First-principles data

r2SCAN meta-GGA predicts that CaFe2O4-type BaEr2O4 has a Ba 5p electron count per atom (filled states) of 5.9, a Ba 5p-band center vs. VBM (occupied states) of -10.62 eV, an Er 5d electron count per atom (filled states) of 1.3, an Er 5d-band center vs. VBM (occupied states) of -1.97 eV, an O 2p electron count per atom (filled states) of 5.1 and an O 2p-band center vs. VBM (occupied states) of -1.36 eV.
r2SCAN meta-GGA gives MgNiRh2 (space group P4/mmm) a Ni 3d electron count per atom (filled states) of 8.7, a nickel 3d band centre (filled states only, Fermi level at zero) of -2.09 eV, a Rh 4d electron count per atom (filled states) of 8.6 and a rhodium 4d band centre (filled states only, Fermi level at zero) of -2.35 eV.